Simulation summary

GGA-PBE gives MnFe3 in P63/mmc, hexagonal (no spin) a V/N of 10.3 A^3/atom. r²SCAN gives Ho3Mg3RhAu2 in P-62m, hexagonal a V/N of 21.6 A^3/atom. HSEsol predicts that Li5InTe4 in I-42m, tetragonal has a V/N of 26.8 A^3/atom. r²SCAN+rVV10 predicts that Mn2RhPd in I4/mmm has a V/N of 14.1 A^3/atom.